Calculated properties

r²SCAN+rVV10 run on Cu3In2Sb4 [P4/mmm, No. 123] finished: computed band gap = 0.0 eV
r²SCAN+rVV10 run on AsLaMgS4 [C2, No. 5] finished: computed band gap = 1.8 eV
r2SCAN run on BaI8Na6 [Fm-3m, No. 225] finished: computed band gap = 4.3 eV
r2SCAN run on AuMoN [P4mm, No. 99] finished: computed band gap = 0.0 eV